First-principles data

Rb3PaV2Te6 in C2/m; r²SCAN+rVV10; calculated band gap: 0.66 eV
YSc3Zn4 in P4/mmm; r2SCAN meta-GGA; resistivity times mean free path along worst axis: 15.3 ×10⁻¹⁶ Ω m²
CaPa2MoO8 in Cmmm; r²SCAN+SOC; spin magnetisation: 0.14 T
Ca3Ga2Sn4 in C2/m; r2SCAN meta-GGA; nearest neighbours (Ga–Sn): 2.76 Å; nearest neighbours (Ca–Sn): 3.13 Å; nearest neighbours (Ca–Ga): 3.28 Å